First-principles data

formula & symmetry & system & theory & result \\
\hline
rhombohedral BaSr₂Al₄O₉ & R-3m, rhombohedral & - & r²SCAN & lowest optical phonon frequency at Γ (imaginary shown as negative) -81.46 cm-1; orientationally averaged electronic relative permittivity εr,∞ 3.569; orientationally averaged refractive index in the long-wavelength limit 1.889; optical birefringence (extraordinary minus ordinary) 0.007 \\
AuGa7 & Fm-3m & - & PET-OMat-S (machine-learned potential) & lowest optical phonon frequency at Γ (imaginary shown as negative) -33.65 cm-1 \\
cubic CuSn₂ & Fm-3m, cubic & - & HSE06 & lowest optical phonon frequency at Γ (imaginary shown as negative) 107.5 cm-1 \\
trigonal Sc₂InN₃ & P-3m1, trigonal & [0001] axis strained uniaxially by -0.5% & PBEsol & lowest optical phonon frequency at Γ (imaginary shown as negative) 121.2 cm-1; average lattice thermal conductivity at 300 K 13.09 W/m·K; 300 K lattice thermal conductivity (LTC) transverse to the c axis 14.42 W/m·K; c-axis phonon thermal conductivity κph at T = 300 K 10.43 W/m·K; orientation-averaged phonon thermal conductivity at 300 K for isotopically pure material 13.10 W/m·K \\